With r2SCAN+rVV10, we obtain for a Co atom (bonded to 10 C) of intact adsorbed CoCp2 on clean Ru(0001) (adsorbed at an areal density of 0.99/nm²) (remark: may be in another magnetic state) a minimum Co–C bond length of 2.09 Å, a longest Co–C bond of 2.14 Å and a height along the surface normal, measured from the adsorbate-free slab's topmost heavy atom of 4.0 Å.